| Formula | Space group | Functional | Result |
|---|---|---|---|
| tetragonal BeZnGe2As4 | I-4, no. 82 | DFT-r2SCAN | Zn 3d electron count per atom (filled states) 10; centroid of the occupied Zn 3d PDOS (E_VBM = 0) -7.02 eV; Ge 4s electron count per atom (filled states) 1.3; centroid of the occupied Ge 4s PDOS (E_VBM = 0) -9.46 eV; Ge 4p electron count per atom (filled states) 2.4; As 4s electron count per atom (filled states) 1.5 |
| Hf2BBi | P63/mmc | DFT-r2SCAN | Bi 6p electron count per atom (filled states) 3.4; centroid of the occupied Bi 6p PDOS (E_F = 0) -3.35 eV |
| tetragonal Mn7GeN2 | P4/mmm, no. 123 | DFT-r2SCAN | N 2p electron count per atom (filled states) 4.4; centroid of the occupied N 2p PDOS (E_F = 0) -6.24 eV |
| tetragonal In9Ga2Bi | P4/mmm, no. 123 | DFT-r2SCAN | In 5s electron count per atom (filled states) 1.3; centroid of the occupied In 5s PDOS (E_F = 0) -4.45 eV; In 5p electron count per atom (filled states) 1.7; centroid of the occupied In 5p PDOS (E_F = 0) -3.76 eV; Ga 4s electron count per atom (filled states) 1.4; centroid of the occupied Ga 4s PDOS (E_F = 0) -4.90 eV |
| orthorhombic Mo2CrSi6 | C222, no. 21 | DFT-r2SCAN | Mo 4d electron count per atom (filled states) 5.8; centroid of the occupied Mo 4d PDOS (E_VBM = 0) -3.63 eV; Cr 3d electron count per atom (filled states) 5.6; centroid of the occupied Cr 3d PDOS (E_VBM = 0) -2.47 eV; Si 3p electron count per atom (filled states) 2.6; centroid of the occupied Si 3p PDOS (E_VBM = 0) -5.53 eV |
| SrCaLa2Co | P4/mmm | DFT-r2SCAN | La 5d electron count per atom (filled states) 2.5; centroid of the occupied La 5d PDOS (E_F = 0) -1.33 eV; La 4f electron count per atom (filled states) 0.2; centroid of the occupied La 4f PDOS (E_F = 0) -1.16 eV; Co 3d electron count per atom (filled states) 8.0; centroid of the occupied Co 3d PDOS (E_F = 0) -1.58 eV |
| Sc6Ir5Ge | Immm | DFT-r2SCAN | Sc 3d electron count per atom (filled states) 1.9; centroid of the occupied Sc 3d PDOS (E_F = 0) -2.98 eV; Ir 5d electron count per atom (filled states) 8.1; centroid of the occupied Ir 5d PDOS (E_F = 0) -3.11 eV; Ge 4s electron count per atom (filled states) 1.5; centroid of the occupied Ge 4s PDOS (E_F = 0) -9.26 eV |
| triclinic C20H12AgN3O3 | P-1, no. 2 | r2SCAN+rVV10 | N 2p electron count per atom (filled states) 3.0; centroid of the occupied N 2p PDOS (E_VBM = 0) -5.61 eV; H 1s electron count per atom (filled states) 0.7; centroid of the occupied H 1s PDOS (E_VBM = 0) -6.11 eV |
| triclinic CaFeV(P2O7)2 | P1, no. 1 | r2SCAN+U | Fe 3d electron count per atom (filled states) 5.6; centroid of the occupied Fe 3d PDOS (E_VBM = 0) -7.25 eV; V 3d electron count per atom (filled states) 3.0; centroid of the occupied V 3d PDOS (E_VBM = 0) -2.27 eV; P 3p electron count per atom (filled states) 1.1; centroid of the occupied P 3p PDOS (E_VBM = 0) -6.87 eV |
| tetragonal AgCd2GaSe4 | I-42m, no. 121 | r2SCAN+rVV10 | Ag 4d electron count per atom (filled states) 9.9; centroid of the occupied Ag 4d PDOS (E_VBM = 0) -2.99 eV; Cd 4d electron count per atom (filled states) 10; centroid of the occupied Cd 4d PDOS (E_VBM = 0) -8.20 eV; Ga 4s electron count per atom (filled states) 1.0; centroid of the occupied Ga 4s PDOS (E_VBM = 0) -7.63 eV |
| monoclinic Ba2PtAs2 | C2/m, no. 12 | r2SCAN+rVV10 | As 4p electron count per atom (filled states) 4.3; centroid of the occupied As 4p PDOS (E_F = 0) -2.28 eV |
| monoclinic KTiVCl6 | C2/c, no. 15 | r2SCAN+U+rVV10 | Cl 3p electron count per atom (filled states) 5.5; centroid of the occupied Cl 3p PDOS (E_VBM = 0) -3.67 eV |
| C18H18Cl2N2 | P21/c | r2SCAN+rVV10 | Cl 3p electron count per atom (filled states) 5.1; centroid of the occupied Cl 3p PDOS (E_VBM = 0) -3.41 eV |
| BaCuGa6 | P4/mmm | DFT-r2SCAN | Ga 4p electron count per atom (filled states) 2.2; centroid of the occupied Ga 4p PDOS (E_F = 0) -3.40 eV |
| monoclinic La3Ge3Br2 | C2/m, no. 12 | r2SCAN+rVV10 | Ge 4p electron count per atom (filled states) 2.7; centroid of the occupied Ge 4p PDOS (E_F = 0) -2.66 eV; Br 4p electron count per atom (filled states) 5.3; centroid of the occupied Br 4p PDOS (E_F = 0) -5.18 eV |
| Ca4MgAu5 | P4/mmm | DFT-r2SCAN | Au 5d electron count per atom (filled states) 9.8; centroid of the occupied Au 5d PDOS (E_F = 0) -4.77 eV |